DFT results

Q: What does r2SCAN give for YMn2Al2C (space group P4/mmm)?
A: The optical dielectric constant (real part, 633 nm) is -2.0 and the imaginary part of the dielectric function at 633 nm is 19.

Task: estimate the r2SCAN result for Ru2Mg4GeSi (space group P-6m2, no. 187).
Answer: optical dielectric constant (real part, 633 nm) -3.3 and imaginary part of the dielectric function at 633 nm 10

Task: estimate the r2SCAN result for Cu5Ni (space group Amm2, no. 38).
Answer: optical dielectric constant (real part, 633 nm) -12 and imaginary part of the dielectric function at 633 nm 16

Task: estimate the r2SCAN result for Sn7Ga2Ba3 (space group P2/m, no. 10).
Answer: optical dielectric constant (real part, 633 nm) -5.2 and imaginary part of the dielectric function at 633 nm 21

Task: estimate the r2SCAN result for PdRuCr4 (space group F-43m, no. 216).
Answer: optical dielectric constant (real part, 633 nm) 7.1 and imaginary part of the dielectric function at 633 nm 47

Q: What does r2SCAN give for AgV3 (space group Cmmm, no. 65)?
A: The optical dielectric constant (real part, 633 nm) is -4.0 and the imaginary part of the dielectric function at 633 nm is 22.

Task: estimate the r2SCAN result for Co4TaMg (space group F-43m, no. 216).
Answer: optical dielectric constant (real part, 633 nm) -4.0 and imaginary part of the dielectric function at 633 nm 23

Q: What does r2SCAN give for Mg4La (space group Immm, no. 71)?
A: The optical dielectric constant (real part, 633 nm) is -18 and the imaginary part of the dielectric function at 633 nm is 18.